With r2SCAN+U shifted to the HSE06 gap, we obtain for NiVO4 (nickel vanadium oxide) (Cm, no. 8) a principal refractive index at 589 nm (51° from a) of 3.23, a refractive index n for 589 nm light polarised at 11° to the c axis of 3.69 and a refractive index along the b axis at 589 nm of 3.76. With r2SCAN+rVV10 shifted to the HSE06 gap, we obtain for CsAs2S4 (P-1, no. 2) a n(589 nm) at 26° from the b axis of 2.37, an index of refraction at 589 nm approximately perpendicular to the bc-plane of 3.06 and a refractive index n for 589 nm light polarised at 26° to the c axis of 3.25. With r2SCAN+rVV10 shifted to the HSE06 gap, we obtain for BiAl2Te4 (bismuth aluminum telluride) (P4/nnc, no. 126) a n(E ⊥ c) at 589 nm of 3.90 and a refractive index along the c axis at 589 nm of 3.28. With r2SCAN shifted to the HSE06 gap, we obtain for SrAg2RuF8 (strontium silver ruthenium fluoride) (P2/m, no. 10) a principal refractive index at 589 nm (31° from a) of 1.77, a refractive index along the b axis at 589 nm of 1.92 and a refractive index n for 589 nm light polarised at 37° to the c axis of 2.24. Calculations on Li2PuCl8 (lithium plutonium chloride) (C2/m, no. 12) with r2SCAN+rVV10 shifted to the HSE06 gap yield a refractive index along the b axis at 589 nm of 1.69, a principal refractive index at 589 nm (5° from a) of 1.73 and a RI at 589 nm (close to the ab-plane normal) of 1.96. Calculations on ordered Ba1.5Sr0.5NF (Cm, no. 8) with r2SCAN shifted to the HSE06 gap yield a principal refractive index at 589 nm (15° from a) of 2.37, a refractive index along the b axis at 589 nm of 2.39 and a refractive index n for 589 nm light polarised at 24° to the c axis of 2.41. With r2SCAN shifted to the HSE06 gap, we obtain for Rb2K3TcO6 (rubidium potassium technetium oxide) (C2/m, no. 12) a refractive index along the b axis at 589 nm of 2.20, a principal refractive index at 589 nm (7° from a) of 2.21 and a RI at 589 nm (close to the ab-plane normal) of 2.25. Calculations on Ag2ScAlTe4 (silver scandium aluminum telluride) (I-4, no. 82) with r2SCAN+rVV10 shifted to the HSE06 gap yield a n(E ⊥ c) at 589 nm of 3.09 and a refractive index along the c axis at 589 nm of 3.12. Calculations on Rb2KMnO4 (rubidium potassium manganese oxide) (Imm2, no. 44) with r2SCAN+U shifted to the HSE06 gap yield a n (E ∥ a, λ = 589 nm) of 1.75, a refractive index along the b axis at 589 nm of 1.76 and a refractive index along the c axis at 589 nm of 1.76. With r2SCAN+U shifted to the HSE06 gap, we obtain for Sr2Cr2F10·H2O (Cmce, no. 64) a n (E ∥ a, λ = 589 nm) of 1.53, a refractive index along the b axis at 589 nm of 1.52 and a refractive index along the c axis at 589 nm of 1.52. With r2SCAN+rVV10 shifted to the HSE06 gap, we obtain for KTlCaCl4 (potassium thallium calcium chloride) (I4mm, no. 107) a n(E ⊥ c) at 589 nm of 1.74 and a refractive index along the c axis at 589 nm of 1.78. Calculations on CsGe (cesium germanide) (I41/acd, no. 142) with r2SCAN shifted to the HSE06 gap yield a n(E ⊥ c) at 589 nm of 3.72 and a refractive index along the c axis at 589 nm of 3.45. Calculations on TbHI2 (R3m) with r2SCAN+rVV10 shifted to the HSE06 gap yield a n(E ⊥ c) at 589 nm of 2.45 and a refractive index along the c axis at 589 nm of 2.41. With r2SCAN shifted to the HSE06 gap, we obtain for Ba2BiScTi2O9 (Cmmm, no. 65) a n (E ∥ a, λ = 589 nm) of 2.47, a refractive index along the b axis at 589 nm of 2.49 and a refractive index along the c axis at 589 nm of 2.47. With r2SCAN+rVV10 shifted to the HSE06 gap, we obtain for KPtH2Cl8 (P-1, no. 2) a n(589 nm) at 17° from the b axis of 1.38, a RI at 589 nm (close to the ab-plane normal) of 1.97 and a principal refractive index at 589 nm (7° from a) of 2.10. With r2SCAN shifted to the HSE06 gap, we obtain for CsSF5 (P21/m) a principal refractive index at 589 nm (27° from a) of 1.43, a refractive index along the b axis at 589 nm of 1.54 and a refractive index n for 589 nm light polarised at 10° to the c axis of 1.54.